| Compound | Symmetry | Functional | G-modulus [GPa] | Tensile modulus [GPa] | experiment |
|---|---|---|---|---|---|
| Cs2SnSb2S6 | P-3, no. 147 | r²SCAN+rVV10 | 16 | 41 | - |
| CuPdF4 | P21/c, no. 14 | DFT-r2SCAN | 15 | 41 | - |
| Mn5GeSi2 | Amm2, no. 38 | DFT-r2SCAN | 80 | 202 | - |
| palladium sulfate (PdSO4) | P42/m, no. 84 | DFT-r2SCAN | 16 | 41 | - |
| Au2HgIn2Sn | P-4m2 | DFT-r2SCAN | 16 | 44 | - |
| YCrGeO5 | Pbam, no. 55 | r²SCAN+U | 95 | 243 | - |
| Sc4AgZn3 | R-3m, no. 166 | DFT-r2SCAN | 45 | 114 | - |
| Ba2Zn3Si | Fmmm, no. 69 | DFT-r2SCAN | 22 | 54 | - |
| I-copper tungsten sulfide | - | r²SCAN+D4 | 20 | 50 | - |
| Tb2Al3Ge4 | Cmce, no. 64 | DFT-PBEsol | 47 | 118 | - |
| Nb4NiGa | P4/mcc, no. 124 | DFT-r2SCAN | 104 | 264 | - |
| Ba6Pt2Zn | P-31m, no. 162 | DFT-r2SCAN | 9 | 22 | - |
| Mn3AsH | P4/mmm, no. 123 | DFT-r2SCAN | 56 | 139 | - |
| CrVO3 | R3c, no. 161 | r²SCAN+U | 106 | 275 | - |
| L11 NiCu | R-3m | DFT-PBEsol | 85 | 223 | Cu0.5Ni0.5 (alloy, Fm-3m): Young's modulus 200 GPa (film, homogeneous annealed foil, (111) texture, in-plane, microtensile test) |
| LiBaAs | P-6m2 | DFT-r2SCAN | 25 | 61 | - |
| SrAg2Se2 | P-3m1, no. 164 | DFT-r2SCAN | 18 | 49 | - |
| NdNiSi3 | Cmmm | DFT-r2SCAN | 90.1 | 217 | - |
| MgTi3N4 | Cmmm, no. 65 | DFT-r2SCAN | 199 | 477 | - |
| Mg2GaAsN4 | Pmn21, no. 31 | DFT-r2SCAN | 83 | 212 | - |
| Cr3(P2O7)2 | P-1 | r²SCAN+U | 63 | 154 | - |
| NbMnPd6 | P4/mmm | DFT-r2SCAN | 83 | 215 | - |
| Fe3Zn5 | Cmmm, no. 65 | DFT-r2SCAN | 55 | 144 | - |
| Sc2HfSe4 | Cmmm, no. 65 | r²SCAN+rVV10 | 47 | 116 | - |